Simulation summary

bixbyite In2O3 in Ia-3, substitutional Mn impurity at the In site, C2 In site, charge state +2, 2 unpaired e⁻
functional: DFT (r2SCAN)
off-centre shift of manganese relative to the lattice site: 0.03 Å